Calculated properties

a regular Si atom (as a self-trapping site) near the interface of amorphous HfO2 on amorphous SiO2, 2.9 Å into the amorphous SiO2 from interface 1, at a site bonded to 4 O, Fermi level at the VBM of amorphous HfO2 / r2SCAN (remark: one site in one model; not checked against measurements) / formation energy of the 0 charge state from the as-built neutral site: 0.00 eV / formation energy of the -1 charge state from the as-built neutral site: 5.36 eV
monoclinic ZrO2 (P2_1/c), cleavage on the (010) plane, baddeleyite structure, axes a < b < c, β = 99°, cut between atomic planes 0.08 Å apart, with O outermost on both sides / r2SCAN / rigid-body separation energy E_sep at a crack opening of 1.05 Å: 3.541 J m-2 / rigid-body separation energy E_sep at a crack opening of 1.4 Å: 4.437 J m-2 / rigid-body separation energy E_sep at a crack opening of 1.9 Å: 5.163 J m-2 / rigid-body separation energy E_sep at a crack opening of 2.6 Å: 5.591 J m-2 / rigid-body separation energy E_sep at a crack opening of 3.6 Å: 5.777 J m-2 / decohesion energy for complete rigid separation: 5.831 J m-2
amorphous GeSe, reaction Ge-Se + HF → Ge-F + H-Se of one molecule with one Ge-Se bond, at one 2.4 Å bond picked as typical, with the attacked Ge bonded to 2 Se and 2 Ge, and the leaving Se to 2 Ge at an angle of 96° to the bond / r2SCAN+rVV10 (remark: a learned potential made the glass; the attacked bond doesn't fully break) / ZPE of the transition state minus that of the free gas and the empty glass: -0.07 eV / ΔE_ZPE for the reaction (starting from the free gas and the empty glass): -0.03 eV
4H-SiC(000-1), with one H on each top C atom, after adsorbing 1.0 O per nm², removal of one surface atom as Si(g), 0.98 nm² cell / RPBE//r2SCAN+rVV10 (remark: not checked against measurements; a rebuilt layer, which a real surface needn't reach; an upper bound; on the hexagonally stacked one of this polytype's two terraces) / E_removal (easiest site found, any ligands from the surface): 7.70 eV
clean monoclinic HfO2(-111), reaction ZrCp(NMe2)3 → Zr(C5H5)(NMe2)2* + NMe2* (dissociative adsorption), 1.31 nm² cell / r2SCAN+rVV10 (remark: not checked against measurements) / E(product) − E(separated reactants): -3.44 eV
fifth intermediate in the aqueous cleavage of the Si-N bond of Si(NH2)F2-N(SiH3)2 (a cluster model of silicon nitride) by HO2⁻ (keeping its O-O bond), 3 further explicit waters, etchant at 1 mol/L, associative path; at this point: adduct / ωB97M-V/SMD//B3LYP-D4 / Wiberg bond index (WBI) for the Si-N bond to the departing group: 0.39 / IAO partial charge of the central Si: 1.85 e / IAO partial charge of the leaving nitrogen atom: -1.09 e
reaction Ir(C2H4)2(Cp)* → Ir(cyclo[CCHCHCHCH])(C2H4)2* + H* on Ir(111) precovered with 5.0 O per nm², 1.61 nm² cell / harmonic transition-state theory on optB88-vdW//rev-vdW-DF2 (remark: the same calculation in rev-vdW-DF2 missed its lab check on clean surfaces' barriers; the barrier may be too low, as DFT didn't follow the whole path; no saddle, as the path falls straight to the products; may be too fast, as any rise to the separated fragments isn't counted) / log10 k_fwd (s⁻¹) at 200 °C: 11.2 / log10 k_fwd (s⁻¹) at 300 °C: 11.4 / log10 k_fwd (s⁻¹) at 400 °C: 11.5
clean wurtzite ZnO(10-10), F atom (in F5Mo; bonded to Mo, and to Zn of the surface; F-Mo 2.01 Å, F-surface Zn 1.94 Å) of reacted MoF6 (split into F5MoO (with O from the slab, on Zn) and F (on Zn)), coverage 0.75 per nm² / r2SCAN ΔSCF on r2SCAN+rVV10 geometries (remark: its lab check passed, but had no case like this; other products may be lower) / binding energy E_b of the fluorine 1s level with respect to the vacuum level of the surface without adsorbates (calibrated to one measured line): 690.86 eV
In-Ga-O in the amorphous phase (In:Ga at. ratio 1:2), In atom (neighbours O at 2.06, 2.13, 2.17, 2.22 and 2.24 Å; H at 2.27 Å; nearest metal Ga at 3.18 Å; 2.27 Å from the defect) at an O vacancy holding one H (charge 0; as H on metal; the missing O was bonded to 3 Ga; nearest metals Ga at 1.6 Å, Ga at 1.9 Å, Ga at 2.3 Å, In at 3.3 Å and In at 3.7 Å) / r2SCAN (remark: a learned potential made the glass; it may ionize in a larger cell; this form is never the stable one in HSE06) / l = 0 component of the spin population in the atom's PAW augmentation sphere: 0.007 electrons / l = 1 projected spin population in the atom's PAW augmentation sphere: 0.008 electrons / on-site d spin population (PAW sphere): 0.004 electrons
hydroxylated anatase TiO2(001) surface with a terminal OH density of 4.7 nm⁻², reaction O-H* + Zr(NMe2)4 → O-Zr(NMe2)3* + HNMe2 (first ligand exchange), 1.28 nm² cell / r2SCAN+rVV10 (remark: not checked against measurements; other bonds change too) / energy change on going from the separated reactants to the separated products: -2.75 eV / E(adsorbed products) − E(separated reactants), before desorption: -3.78 eV / desorption energy E_des (gaseous product): 1.03 eV
amorphous In3GaZn2O8 with an amorphous HfO2 overlayer, In atom (bonded to 5 O at 2.11 to 2.25 Å; 2.4 Å from the defect's centre; 0.1 Å into the amorphous In3GaZn2O8 from the interface) at an O vacancy (charge +2; 0.7 Å into the amorphous In3GaZn2O8 from the interface) in a stack / HSE06 ΔSCF (remark: atoms' shifts narrowly missed their lab check; one small model of the interface; not converged with the cell's size) / ΔBE(In 3d) vs. the interior mean of defect-free amorphous In3GaZn2O8: 1.09 eV
near-interfacial P atom occupying one Si site in a stack of SiO2 on the polar planes of 4H-SiC, 2.3 Å into the amorphous SiO2 from interface 2, the C face, (000-1), of 4H-SiC against SiO2, at a site bonded to 1 C + 3 O / HISS (remark: one site in one model; its depth differs with its charge; the same calculation in HSE06 missed its lab check) / spacing of the (q/q−1) and (q+1/q) charge transition levels, U_eff = ε(q/q−1) − ε(q+1/q), at q = 0: -1.84 eV
monoclinic InGaZnO4 (P2/m), vacancy–tungsten defect pair (V_Ga–W_In), with its cations ordered, on the In site with 6 O neighbours at a mean 2.19 Å, net spin 2 μB at charge +2 and 1 μB at charge +1 / r2SCAN (remark: one charge would lose its carrier to a band; such energies were too low in their lab check) / vertical PL energy, conduction band electron captured by the defect at q = +2: 1.42 eV / E_abs for hole photoemission to the valence band from q = +2 (vertical): 0.37 eV
bixbyite Sc2O3, germanium at an interstitial site (Ge_i), in the lowest form on its migration path / DD-r2SCAN (remark: not checked against measurements) / algebraically smallest eigenvalue of P_ij, the elastic dipole tensor, in the +4 charge state with E_F at the valence-band edge (positive if the crystal expands): 12.9 eV / intermediate principal value of the elastic dipole tensor (positive = expansive) for charge state +4, Fermi level at the VBM: 12.9 eV / maximum principal elastic dipole, charge +4, E_F − E_VBM = 0 (positive for expansion): 16.5 eV
Si3Ge:Te (P-4m2, [Te] = 3.8×10²⁰ cm⁻³, 3.12% of Ge sites), ordered alloy, periodic array of neutral dopants, at the undoped r2SCAN lattice, no spin-orbit coupling / HSE06 on r2SCAN geometries (remark: this method missed its lab check; the mass is rough, as the band is strongly mixed; the sampled k-points may miss some valleys) / optical m* for n-type carriers: 0.440 m0 / unscreened free-carrier plasma energy: 1.54 eV
the reaction SiCl2I* → SiCl2* + I* on Ni/Si-terminated NiSi(010) (axes b < a < c) / RPBE//rev-vdW-DF2 / transition-state energy relative to the adsorbed reactant: 0.15 eV
α-cristobalite SiO2(101) with 4.9 single silanols per nm², band of the bend of CH bonded to two O (mixed with the antisymmetric O-C stretch of CH bonded to two O; the higher in wavenumber of 2 such; one mode per cell) at the reacting site after the step O-Ru(C5H5)* + HCOOH → O-Ru(O2CH)* + CpH (earlier: RuCp2 binds at O-H and loses Cp as CpH), 1.6 nm² cell / rev-vdW-DF2 (remark: not checked against measurements; the product may have lower forms) / IR intensity per cell with the field normal to the surface: 0.5 km/mol
θ-Al2O3 (C2/m), nitrogen–fluorine defect pair (N_O–F_O), charge +1, spin 1/2, on the O site with 3 Al at a mean 1.83 Å and the O site with 3 Al at a mean 1.79 Å, about C1 symmetry, nucleus: Al with 4 O at 1.86 to 1.99 Å and 1 N at 1.88 Å, 1.88 Å from the atom with the most spin / r2SCAN on HSE06 geometries (remark: the sign means little, as η is near 1) / aluminum-27 nuclear quadrupole coupling eQV_zz/h: -11.7 MHz
Ga-Zn-O in the amorphous phase (Ga:Zn at. ratio 1:5), Zn atom (bonded to 3 O; 3.53 Å from the defect) at an O vacancy holding one H (charge +1; as H on metal; the missing O was bonded to 1 Ga and 3 Zn; nearest metals Ga at 1.8 Å, Zn at 2.0 Å, Zn at 2.5 Å, Zn at 2.7 Å and Ga at 3.2 Å) / r2SCAN (remark: such values missed their lab check; a learned potential made the glass) / ⁶⁷Zn quadrupolar coupling constant C_Q: 58.3 MHz / η_Q: 0.11
amorphous In-Ga-Zn oxide (In:Ga:Zn = 1:4:1), O atom (bonded to 1 In and 2 Ga; 2.85 Å from the defect) at interstitial H (charge -1; as a hydroxyl; nearest metals Ga at 2.4 Å, Zn at 2.5 Å, Ga at 2.8 Å, In at 2.8 Å and Zn at 3.0 Å) / HSE06 on r2SCAN geometries (remark: such values missed their lab check; a learned potential made the glass; metals trap two of the electrons, and in HSE06 such forms are almost never as stable as charge +1) / ¹⁷O quadrupolar coupling constant C_Q: 5.90 MHz
adsorbed SiH3CH3 → adsorbed SiH2CH3 + adsorbed H on Co/Si-terminated CoSi(100) bearing 2.6 acac ligands per nm², 1.56 nm² cell, acac: acetylacetonate / RPBE//rev-vdW-DF2 (remark: the top lies below the separated reactants or products) / activation energy of the reverse reaction from the separately adsorbed products: -0.46 eV
bare CoSi2(111), ending in a Si-Co-Si trilayer, surface Co atom (bonded to 7 Si, and to Hf of the adsorbate; 0.6 Å below the adsorbate-free surface's top heavy atom; one of 3 alike) beside intact adsorbed HfCp(NMe2)3, coverage 0.91 per nm² / r2SCAN ΔSCF on r2SCAN+rVV10 geometries (remark: its lab check passed, but had no case like this; partly dissociated, with a bond stretched by over 18%) / Co 2p3/2 core-level shift with respect to the substrate line: -0.14 eV / Co 2p3/2 core-level shift excluding final-state screening, relative to the same line of the substrate: -0.06 eV / Co 2p3/2 core-level shift from the substrate line (final-state part only): -0.08 eV
dissociation of SiFI2* into SiI2* and F* on the Si-terminated HfSi(210) surface (lattice parameters b < c < a) / harmonic transition-state theory on RPBE//rev-vdW-DF2 / log10 k_fwd (s⁻¹) at 200 °C: 6.4 / log10 k_fwd (s⁻¹) at 300 °C: 7.5 / log10 k_fwd (s⁻¹) at 400 °C: 8.3 / log10 of the reverse reaction rate per site in s⁻¹ at unit coverages and 300 °C: 5.0
amorphous SiOCN with 11% H (modelled as Si40O40N18C10H14), one Ne atom, at one cell's bottleneck, in a ring of 8 Si, 2 C, 1 N and 5 O atoms, centred 2.07 Å from the nearest atom of the undisturbed glass, closest contact Ne to H 2.28 Å / r2SCAN on r2SCAN+rVV10 geometries (remark: not checked against measurements; the glass is a bond-switching model) / bottleneck energy of the easiest permeation path through the glass, relative to the permeant in vacuum: 0.46 eV / diffusion energy barrier ΔE_diff (top of the easiest pathway through the glass, with the lowest-energy site as zero): 0.52 eV
entrance-channel complex of the gas-phase Ti(NH2)I3 + NH3 → Ti(NH2)2I2 + HI protolysis, singlet / ωB97X-D3(BJ) / entropy with respect to the infinitely separated reactants (298 K, 1 bar): -154.5 J/(mol K) / Hirshfeld charge of the first reactant fragment: -0.21 e
Ag(111) (clean surface), ordered monolayer of the phosphonic acid C11H25O4P (R-PO(OH)2 → RPO3H* + ½ H2, R = 11-hydroxyundecyl), 3.97 molecules per nm², 2 per cell / rev-vdW-DF2 (remark: this kind of calculation missed its lab check) / d_SAM (top uncoated-surface atom to top adsorbate atom, excl. H): 13.6 angstrom
gaseous Si(NH2)4, name: tetraaminosilane / binary-encounter-Bethe (BEB) theory on Hartree-Fock orbitals with an ωB97M-V threshold (remark: this method missed its lab check) / maximum total EI cross section: 13.3 Å²
pyridine adsorbed on bare Ge(111), with adatoms and rest atoms (2×2), coverage 0.60 per nm², intact / r2SCAN+rVV10 (remark: this method missed its lab check) / binding energy to the surface (negative if bound): -0.80 eV
zinc blende GaN with Fe on 4.17% of the cation sites, stress-free, one quasi-random Ga46Fe2N48 cell / HSE06 on r2SCAN+rVV10 geometries (remark: not checked against measurements) / VBO vs. wurtzite phase, anion-site alignment: 0.01 eV / CBM offset from the wurtzite phase with alignment at the anions: -0.18 eV
GaN, germanium–calcium defect pair (Ge_Ga–Ca_Ga), in its lowest form at each charge / r2SCAN (remark: not checked against measurements) / Ω_rel at q = 0: 9.9 Å³ / biaxial strain coefficient of the formation energy, (001) plane, tensile strain positive, charge state q = 0: -206 meV/% / ∂E_form/∂ε for [100] uniaxial loading with free lateral relaxation, tensile strain positive, charge 0: -69 meV/%
cubic ordered In0.25Al0.75As (P-43m), aluminum-site lithium (Li_Al), an ordered alloy, with the pure elements as reservoirs / rev-vdW-DF2 with HSE06 band edges (remark: not checked against measurements) / formation energy with the Fermi level at midgap: 0.90 eV / defect charge state q (E_F at midgap): -2 e
hydroxylated hexagonal La2O3(0001), with 10.0 OH per nm², band of the bend of OH bonded to three La (mixed with the antisymmetric La-O stretch of OH bonded to three La; the 6th highest in wavenumber of 6 such; 6 modes per cell), 1.2 nm² cell / r2SCAN+rVV10 (remark: such values missed their lab check in r2SCAN+rVV10; one of several forms of this termination) / intensity-weighted band center in the harmonic approximation: 405 cm^-1 / harmonic wavenumber with deuterium substituted for hydrogen: 319 cm^-1